With r²SCAN+rVV10, we obtain for Al0.55Hf0.45O0.83N0.6 glass (remark: a learned potential made the glass) a harmonic heat capacity (100 K) of 0.130 J/(g K), a harmonic heat capacity (150 K) of 0.204 J/(g K), a harmonic heat capacity (200 K) of 0.268 J/(g K), a harmonic heat capacity (250 K) of 0.320 J/(g K), a harmonic heat capacity (300 K) of 0.359 J/(g K) and a harmonic heat capacity (400 K) of 0.413 J/(g K).

Calculations on Ge50S30Sb20 glass with r²SCAN+rVV10 (remark: a learned potential made the glass) yield a harmonic heat capacity (100 K) of 0.223 J/(g K), a harmonic heat capacity (150 K) of 0.277 J/(g K), a harmonic heat capacity (200 K) of 0.305 J/(g K), a harmonic heat capacity (250 K) of 0.321 J/(g K), a harmonic heat capacity (300 K) of 0.331 J/(g K) and a harmonic heat capacity (400 K) of 0.341 J/(g K).

With r²SCAN+rVV10, we obtain for amorphous Sb25Ag7Ge7Se61 (remark: a learned potential made the glass) a harmonic heat capacity (100 K) of 0.206 J/(g K), a harmonic heat capacity (150 K) of 0.237 J/(g K), a harmonic heat capacity (200 K) of 0.251 J/(g K), a harmonic heat capacity (250 K) of 0.259 J/(g K), a harmonic heat capacity (300 K) of 0.263 J/(g K) and a harmonic heat capacity (400 K) of 0.267 J/(g K).

Calculations on Fe66B34 glass with r2SCAN meta-GGA (remark: a learned potential made the glass) yield a harmonic heat capacity (500 K) of 0.566 J/(g K) and a harmonic heat capacity (600 K) of 0.580 J/(g K).

Calculations on amorphous B54N46 at 2.151 g/cm³ with r²SCAN+rVV10 (remark: a learned potential made the glass) yield a harmonic heat capacity (100 K) of 0.184 J/(g K), a harmonic heat capacity (150 K) of 0.355 J/(g K), a harmonic heat capacity (200 K) of 0.537 J/(g K), a harmonic heat capacity (250 K) of 0.713 J/(g K), a harmonic heat capacity (300 K) of 0.876 J/(g K) and a harmonic heat capacity (400 K) of 1.15 J/(g K).

Calculations on Si0.25C0.48H0.27 glass (mass density 2.115 g cm⁻³) with r²SCAN+rVV10 (remark: a learned potential made the glass) yield a harmonic heat capacity (500 K) of 1.26 J/(g K) and a harmonic heat capacity (600 K) of 1.38 J/(g K).

Calculations on amorphous Si63Zn19Ti18 oxide with r²SCAN+rVV10 (remark: a learned potential made the glass) yield a harmonic heat capacity (100 K) of 0.262 J/(g K), a harmonic heat capacity (150 K) of 0.395 J/(g K), a harmonic heat capacity (200 K) of 0.503 J/(g K), a harmonic heat capacity (250 K) of 0.592 J/(g K), a harmonic heat capacity (300 K) of 0.664 J/(g K) and a harmonic heat capacity (400 K) of 0.772 J/(g K).

With r²SCAN+rVV10, we obtain for Si0.82H0.18 glass (mass density 2.229 g cm⁻³) (remark: a learned potential made the glass) a harmonic heat capacity (500 K) of 0.916 J/(g K) and a harmonic heat capacity (600 K) of 0.949 J/(g K).

With r²SCAN+rVV10, we obtain for C5N36Si59 glass (mass density 2.618 g cm⁻³) (remark: a learned potential made the glass) a harmonic heat capacity (500 K) of 0.929 J/(g K) and a harmonic heat capacity (600 K) of 0.980 J/(g K).

Calculations on non-crystalline silicon aluminum oxynitride (Al/(Si+Al) = 0.07, N/(N+O) = 0.72) with r²SCAN+rVV10 (remark: a learned potential made the glass) yield a harmonic heat capacity (100 K) of 0.177 J/(g K), a harmonic heat capacity (150 K) of 0.329 J/(g K), a harmonic heat capacity (200 K) of 0.470 J/(g K), a harmonic heat capacity (250 K) of 0.594 J/(g K), a harmonic heat capacity (300 K) of 0.698 J/(g K) and a harmonic heat capacity (400 K) of 0.856 J/(g K).

With r²SCAN+rVV10, we obtain for Ta2O5-SiO2 glass (molar ratio 47.1:52.9) (remark: a learned potential made the glass) a harmonic heat capacity (100 K) of 0.146 J/(g K), a harmonic heat capacity (150 K) of 0.216 J/(g K), a harmonic heat capacity (200 K) of 0.271 J/(g K), a harmonic heat capacity (250 K) of 0.315 J/(g K), a harmonic heat capacity (300 K) of 0.349 J/(g K) and a harmonic heat capacity (400 K) of 0.398 J/(g K).

With r²SCAN+rVV10, we obtain for Nb2O5-La2O3 glass (molar ratio 58:42) (remark: a learned potential made the glass) a harmonic heat capacity (100 K) of 0.189 J/(g K), a harmonic heat capacity (150 K) of 0.270 J/(g K), a harmonic heat capacity (200 K) of 0.331 J/(g K), a harmonic heat capacity (250 K) of 0.375 J/(g K), a harmonic heat capacity (300 K) of 0.407 J/(g K) and a harmonic heat capacity (400 K) of 0.449 J/(g K).

Calculations on Se83Ga17 glass with r²SCAN+rVV10 (remark: a learned potential made the glass) yield a harmonic heat capacity (100 K) of 0.228 J/(g K), a harmonic heat capacity (150 K) of 0.270 J/(g K), a harmonic heat capacity (200 K) of 0.290 J/(g K), a harmonic heat capacity (250 K) of 0.300 J/(g K), a harmonic heat capacity (300 K) of 0.307 J/(g K) and a harmonic heat capacity (400 K) of 0.313 J/(g K).

Calculations on amorphous Si64H27N9 at 2.388 g/cm³ with r²SCAN+rVV10 (remark: a learned potential made the glass) yield a harmonic heat capacity (500 K) of 1.01 J/(g K) and a harmonic heat capacity (600 K) of 1.06 J/(g K).

Calculations on ZrO2-Y2O3 glass (molar ratio 78:22) with r²SCAN+rVV10 (remark: a learned potential made the glass) yield a harmonic heat capacity (100 K) of 0.180 J/(g K), a harmonic heat capacity (150 K) of 0.283 J/(g K), a harmonic heat capacity (200 K) of 0.361 J/(g K), a harmonic heat capacity (250 K) of 0.416 J/(g K), a harmonic heat capacity (300 K) of 0.456 J/(g K) and a harmonic heat capacity (400 K) of 0.505 J/(g K).

With r²SCAN+rVV10, we obtain for amorphous Si29As27Ge9Se35 (remark: a learned potential made the glass) a harmonic heat capacity (500 K) of 0.383 J/(g K) and a harmonic heat capacity (600 K) of 0.388 J/(g K).

With r²SCAN+rVV10, we obtain for SnO2-Ga2O3-ZnO-In2O3 glass (molar ratio 55.3:14.7:27.1:2.9) (remark: a learned potential made the glass) a harmonic heat capacity (100 K) of 0.178 J/(g K), a harmonic heat capacity (150 K) of 0.263 J/(g K), a harmonic heat capacity (200 K) of 0.329 J/(g K), a harmonic heat capacity (250 K) of 0.378 J/(g K), a harmonic heat capacity (300 K) of 0.414 J/(g K) and a harmonic heat capacity (400 K) of 0.461 J/(g K).

Calculations on S54Ge46 glass with r²SCAN+rVV10 (remark: a learned potential made the glass) yield a harmonic heat capacity (100 K) of 0.271 J/(g K), a harmonic heat capacity (150 K) of 0.353 J/(g K), a harmonic heat capacity (200 K) of 0.400 J/(g K), a harmonic heat capacity (250 K) of 0.428 J/(g K), a harmonic heat capacity (300 K) of 0.445 J/(g K) and a harmonic heat capacity (400 K) of 0.464 J/(g K).

With r²SCAN+rVV10, we obtain for Ge42Se30As28 glass (remark: a learned potential made the glass) a harmonic heat capacity (100 K) of 0.221 J/(g K), a harmonic heat capacity (150 K) of 0.270 J/(g K), a harmonic heat capacity (200 K) of 0.294 J/(g K), a harmonic heat capacity (250 K) of 0.306 J/(g K), a harmonic heat capacity (300 K) of 0.314 J/(g K) and a harmonic heat capacity (400 K) of 0.321 J/(g K).

Calculations on Nb2O5-Ta2O5-ZnO-TeO2 glass (molar ratio 54.5:10.7:13.2:21.5) with r²SCAN+rVV10 (remark: a learned potential made the glass) yield a harmonic heat capacity (100 K) of 0.185 J/(g K), a harmonic heat capacity (150 K) of 0.274 J/(g K), a harmonic heat capacity (200 K) of 0.341 J/(g K), a harmonic heat capacity (250 K) of 0.392 J/(g K), a harmonic heat capacity (300 K) of 0.429 J/(g K) and a harmonic heat capacity (400 K) of 0.479 J/(g K).

Calculations on amorphous Si87Al13 oxynitride with 43% N with r²SCAN+rVV10 (remark: a learned potential made the glass) yield a harmonic heat capacity (500 K) of 0.968 J/(g K) and a harmonic heat capacity (600 K) of 1.04 J/(g K).

Calculations on La2O3-HfO2-Bi2O3 glass (molar ratio 36.8:52.9:10.3) with r²SCAN+rVV10 (remark: a learned potential made the glass) yield a harmonic heat capacity (100 K) of 0.143 J/(g K), a harmonic heat capacity (150 K) of 0.200 J/(g K), a harmonic heat capacity (200 K) of 0.241 J/(g K), a harmonic heat capacity (250 K) of 0.270 J/(g K), a harmonic heat capacity (300 K) of 0.289 J/(g K) and a harmonic heat capacity (400 K) of 0.313 J/(g K).

Calculations on SiO2-Y2O3 glass (molar ratio 76.5:23.5) with r²SCAN+rVV10 (remark: a learned potential made the glass) yield a harmonic heat capacity (100 K) of 0.226 J/(g K), a harmonic heat capacity (150 K) of 0.345 J/(g K), a harmonic heat capacity (200 K) of 0.440 J/(g K), a harmonic heat capacity (250 K) of 0.516 J/(g K), a harmonic heat capacity (300 K) of 0.576 J/(g K) and a harmonic heat capacity (400 K) of 0.665 J/(g K).

With r²SCAN+rVV10, we obtain for Al2O3-SiO2-SrO glass (molar ratio 41.8:46.8:11.3) (remark: a learned potential made the glass) a harmonic heat capacity (100 K) of 0.242 J/(g K), a harmonic heat capacity (150 K) of 0.393 J/(g K), a harmonic heat capacity (200 K) of 0.521 J/(g K), a harmonic heat capacity (250 K) of 0.628 J/(g K), a harmonic heat capacity (300 K) of 0.715 J/(g K) and a harmonic heat capacity (400 K) of 0.839 J/(g K).

Calculations on Ge30Mo70 glass with r2SCAN meta-GGA (remark: a learned potential made the glass; some cells are partly ordered) yield a harmonic heat capacity (500 K) of 0.274 J/(g K) and a harmonic heat capacity (600 K) of 0.276 J/(g K).

Calculations on Se67Te28As5 glass with r²SCAN+rVV10 (remark: a learned potential made the glass) yield a harmonic heat capacity (100 K) of 0.208 J/(g K), a harmonic heat capacity (150 K) of 0.237 J/(g K), a harmonic heat capacity (200 K) of 0.250 J/(g K), a harmonic heat capacity (250 K) of 0.257 J/(g K), a harmonic heat capacity (300 K) of 0.260 J/(g K) and a harmonic heat capacity (400 K) of 0.264 J/(g K).

With r²SCAN+rVV10, we obtain for Hf0.68Al0.2Zr0.12O1.2N0.47 glass (remark: a learned potential made the glass) a harmonic heat capacity (100 K) of 0.121 J/(g K), a harmonic heat capacity (150 K) of 0.182 J/(g K), a harmonic heat capacity (200 K) of 0.232 J/(g K), a harmonic heat capacity (250 K) of 0.271 J/(g K), a harmonic heat capacity (300 K) of 0.299 J/(g K) and a harmonic heat capacity (400 K) of 0.337 J/(g K).

With r²SCAN+rVV10, we obtain for amorphous Si69Ti13B11Al7 oxide (remark: a learned potential made the glass) a harmonic heat capacity (100 K) of 0.269 J/(g K), a harmonic heat capacity (150 K) of 0.417 J/(g K), a harmonic heat capacity (200 K) of 0.542 J/(g K), a harmonic heat capacity (250 K) of 0.647 J/(g K), a harmonic heat capacity (300 K) of 0.735 J/(g K) and a harmonic heat capacity (400 K) of 0.870 J/(g K).

With r²SCAN+rVV10, we obtain for Ta2O5-La2O3-ZnO glass (molar ratio 70.8:17.9:11.3) (remark: a learned potential made the glass) a harmonic heat capacity (100 K) of 0.137 J/(g K), a harmonic heat capacity (150 K) of 0.195 J/(g K), a harmonic heat capacity (200 K) of 0.240 J/(g K), a harmonic heat capacity (250 K) of 0.275 J/(g K), a harmonic heat capacity (300 K) of 0.300 J/(g K) and a harmonic heat capacity (400 K) of 0.334 J/(g K).

Calculations on Ta2O5-Nb2O5-SiO2 glass (molar ratio 58.7:24.8:16.5) with r²SCAN+rVV10 (remark: a learned potential made the glass) yield a harmonic heat capacity (100 K) of 0.145 J/(g K), a harmonic heat capacity (150 K) of 0.214 J/(g K), a harmonic heat capacity (200 K) of 0.269 J/(g K), a harmonic heat capacity (250 K) of 0.311 J/(g K), a harmonic heat capacity (300 K) of 0.342 J/(g K) and a harmonic heat capacity (400 K) of 0.385 J/(g K).

With r²SCAN+rVV10, we obtain for Al2O3-Ta2O5 glass (molar ratio 73:27) (remark: a learned potential made the glass) a harmonic heat capacity (100 K) of 0.162 J/(g K), a harmonic heat capacity (150 K) of 0.265 J/(g K), a harmonic heat capacity (200 K) of 0.353 J/(g K), a harmonic heat capacity (250 K) of 0.425 J/(g K), a harmonic heat capacity (300 K) of 0.481 J/(g K) and a harmonic heat capacity (400 K) of 0.558 J/(g K).

With r2SCAN meta-GGA, we obtain for Ti43Zr30Si27 glass (remark: a learned potential made the glass) a harmonic heat capacity (500 K) of 0.434 J/(g K) and a harmonic heat capacity (600 K) of 0.438 J/(g K).